[DFT (LDA)] SnSi₂C₃ in Cmc2₁ (remark: doubtful): electron band mass = 0.33 m0